- orthorhombic In₂AlAs₃ (space group C222₁): DFT (PBEsol) softest optical mode frequency at q = 0 (negative if unstable) 48.65 cm⁻¹
- tetragonal BaAuNiSn₂ (space group P4/nmm), (100) slab, 9.4 Å thick film: HSE06 hybrid DFT (remark: doubtful: it includes the strain energy of another functional's geometry) γ_surf 0.75 J/m²
- hexagonal CrIr₂ (space group P6̄2m), neutral vacancy on the iridium sublattice (12-fold site), 27-atom simulation cell: DFT (PBEsol) DOS near EF (about ±0.4 eV) 0.998 states/eV per atom
- Rh2Cu5 (space group C2/c), (100) surface, 11.4 Å film: HSEsol DOS near EF (about ±0.2 eV) 0.432 states/eV per atom
- hexagonal Ti₂IrAl₃ (space group P6₃/mmc), neutral vacancy on the titanium sublattice, pure-element reservoirs, 36-atom supercell: MACE-MPA-0 (machine-learned potential) formation energy E_f 2.37 eV
- monoclinic BaNi₃P₂ (space group C2/m), (100) slab, 6.6 Å thick film: WC DOS near EF (about ±0.2 eV) 0.629 states/eV per atom
- Si3Ge4 (space group C2/m): DFT (PBEsol) ΔEf 0.02 eV atom⁻¹
- triclinic Ta₃Mo (space group P1̄), neutral vacancy on the molybdenum sublattice, 32-atom host supercell, Ta-rich regime: PET-MAD-S 1.6 (machine-learned potential) formation energy E_f 3.21 eV
- tetragonal TiSiO₄ (space group P4̄2₁m), (100) slab, 4.4 Å thick film: TM E_vac − E_VBM 8.01 eV
- tetragonal ZrNi₄P₂ (space group P4₂/mnm), niobium-on-zirconium substitution, sublattice concentration 1/4: HSE06 hybrid DFT (remark: doubtful: the average over energy may be far from the value at the Fermi level itself, and can even change the other way) DOS near EF (about ±0.4 eV) 0.476 states/eV per atom
- cubic CaZnSn (space group F4̄3m), (110) slab, 9.3 Å thick film: r2SCAN meta-GGA E_vac − E_VBM 3.62 eV
- Ti5In2Sn (space group I4/mmm), neutral Sn vacancy, 40-atom cell: r2SCAN meta-GGA DOS near EF (about ±0.4 eV) 1.038 states/eV per atom